Simulation summary

At the DFT-PBE level, Zr$_{2}$CN (P$\bar{1}$) shows a mean atomic volume of 13 Å³ per atom.

At the MACE-MPA-0 (machine-learned potential) level, Zr$_{2}$IrAuSn$_{2}$ (R3m) shows a formation energy per atom of -0.7 eV atom⁻¹.

According to DFT-PBE, HfZr2TiO8 (I-4) (+3% uniaxial strain along [001]) has a m$_{e}$* of 2.96 m_0.

According to DFT-PBE, Cu$_{2}$InGaO$_{4}$ (P$\bar{3}$m1) (at 6 GPa) has a m$_{e}$* of 0.45 m_0.

According to SevenNet-0 (machine-learned potential), AuFeSe$_{2}$ (Amm2) has a formation energy per atom of 0.1 eV atom⁻¹.

At the DFT (LDA) level, MoSSe (P-3m1) shows an energy relative to the ordered P3m1 structure of 1.242 meV atom⁻¹.

According to revTPSS, NbMo$_{2}$ (I4/mmm) has a formation energy per atom of -0.1 eV atom⁻¹.

According to optB88-vdW, Ba$_{3}$RhVO$_{7}$ (I4mm) has a net magnetization of 0.0 μB per atom.

According to DFT-PBEsol, RuCo (P3m1) (+1.6% uniaxial strain along [0001], other dimensions held) has a net magnetization of 0.6 μB per atom.

At the SevenNet-0 (machine-learned potential) level, ZrMoN$_{2}$ (P$\bar{3}$m1) (+1.5% biaxial strain in the (0001) plane) shows a mean atomic volume of 11 Å³ per atom.

At the PET-MAD-S 1.6 (machine-learned potential) level, Al$_{2}$PAs (R3m) shows a stiffness matrix element C44 of 38.15 GPa, a ν$_{H}$ of 0.252, an empirically estimated Vickers hardness of 6.543 GPa, a polycrystalline P-wave velocity of 6.536 km/s, a polycrystalline shear wave velocity of 3.764 km/s and an elastic-constant Debye temperature T$_{D}$ of 446.2 K.

At the DFT (r2SCAN) level, Mg$_{4}$As$_{2}$S (P$\bar{6}$m2) shows a formation energy per atom of -0.8 eV atom⁻¹.

According to DFT-PBE, a 2D slab of cadmium fluoride (CdF$_{2}$) (+0.8% uniaxial strain along a shortest lattice vector) has a min. optical phonon freq. at Γ (imag. as negative) of 225.8 1/cm.

At the DFT-PBE level, thortveitite-type Mn2P2O7 (C2/m) (+0.5% biaxial strain in the (100) plane) shows a net magnetization of 0.9 μB per atom.

According to DFT (r2SCAN), In$_{3}$NP$_{2}$ (Pm) (-2.4% biaxial strain in the (001) plane, other dimensions held) has an E$_{strained}$ − E$_{unstrained}$ of 16.76 meV atom⁻¹ and an average in-plane normal stress (+ tensile, − compressive) of -5.222 GPa.

According to PET-MAD-S 1.6 (machine-learned potential), LaB$_{12}$Pb (P4/mmm) (-2% biaxial strain in the (001) plane) has a mean atomic volume of 10 Å³ per atom.

According to PET-MAD-S 1.6 (machine-learned potential), HfZrSi2O8 (I-4m2) has a mean atomic volume of 11 Å³ per atom.

According to DFT-PBE, SrPbTi$_{2}$O$_{6}$ (P4mm) has a stiffness matrix element C13 of 68.51 GPa, a stiffness matrix element C33 of 43.02 GPa, a stiffness matrix element C44 of 49.13 GPa, a ν$_{H}$ of 0.254, a polycrystalline P-wave velocity of 4.556 km/s and a polycrystalline shear wave velocity of 2.617 km/s.

According to DFT-PBEsol, GeSi$_{5}$N$_{8}$ (Pm) (+3% biaxial strain in the (010) plane) has a longest Ge bond length in the first coordination shell of 1.875 angstrom and a strain component in the direction normal to (010) of -1.094 %.

At the DFT (r2SCAN) level, SrRuO3 (Cmcm) (remark: doubtful: it includes the strain energy of another functional's geometry) shows a formation energy per atom of -2.0 eV atom⁻¹.

According to DFT (LDA), CdZn$_{2}$O$_{3}$ (P3m1) has a mean atomic volume of 13 Å³ per atom.

According to MACE-MPA-0 (machine-learned potential), YFeO3 (R-3c) has a stiffness matrix element C11 of -141.2 GPa, a stiffness matrix element C12 of 607.5 GPa, a stiffness matrix element C13 of 88.18 GPa, a stiffness matrix element C33 of 244.0 GPa and a stiffness matrix element C44 of 54.18 GPa.

According to DFT (LDA), rhombohedral germanium telluride (+2% biaxial strain in the (0001) plane) has an E$_{strained}$ − E$_{unstrained}$ of 6.382 meV atom⁻¹ and an average in-plane normal stress (+ tensile, − compressive) of 1.981 GPa.

At the WC level, Na4CaCS (P-6m2) (+3% shear strain between [11-20] and [0001]) (remark: doubtful) shows a DOS near E$_{F}$ (about ±0.2 eV) of 0.124 states/eV per atom.

According to DFT-PBE, SnGe$_{5}$N$_{8}$ (R$\bar{3}$m) (+1% uniaxial strain along [1-100]) (remark: doubtful) has a direction-averaged hole mass m$_{h}$ (harmonic mean) of 0.826 m_0.

According to DFT-PBE, Pt$_{2}$SSe$_{3}$ (Cm) (+1.6% biaxial strain in the (100) plane) has a DOS near E$_{F}$ (about ±0.2 eV) of 0.195 states/eV per atom.

At the PET-OMat-S (machine-learned potential) level, AlGaBi$_{2}$ (P3m1) shows an arithmetic mean of the Voigt and Reuss shear moduli of 19.70 GPa, a Hill Young's modulus E$_{H}$ of 49.94 GPa, a stiffness matrix element C11 of 63.57 GPa, a stiffness matrix element C12 of 24.48 GPa, a stiffness matrix element C13 of 17.62 GPa and a stiffness matrix element C33 of 75.25 GPa.

At the DFT-PBEsol level, lithium manganese(III) oxide (LiMnO$_{2}$) (Fddd) (-1.5% biaxial strain in the (001) plane) shows a net magnetization of 0.0 μB per atom.

According to PET-MAD-S 1.6 (machine-learned potential), Cu$_{3}$AsSe$_{2}$S$_{2}$ (Cmm2) (remark: without LO-TO splitting) has a highest phonon wavenumber at q = 0 (without LO–TO splitting) of 344 1/cm.

At the DFT-PBEsol level, α-gallium oxide (R$\bar{3}$c) (-0.8% biaxial strain in the (0001) plane) shows a direction-averaged hole mass m$_{h}$ (harmonic mean) of 1.311 m_0, an E$_{strained}$ − E$_{unstrained}$ of 1.923 meV atom⁻¹ and an average in-plane normal stress (+ tensile, − compressive) of -3.712 GPa.

According to DFT-PBEsol, magnesium ferrite (MgFe$_{2}$O$_{4}$) (I4$_{1}$/amd) (-1.6% uniaxial strain along [100]) has a net magnetization of 0.0 μB per atom. When unstrained MgFe2O4 (spinel, Fd-3m) is measured, the saturation moment per atom is 0.157 μB (0 K).

According to DFT (r2SCAN), Fe$_{3}$Co$_{5}$ (Pmm2) has a DOS near E$_{F}$ (about ±0.2 eV) of 0.610 states/eV per atom, a spin polarization ratio near the Fermi energy of -56.90 % and a maximum local spin moment of 3.011 Bohr magnetons.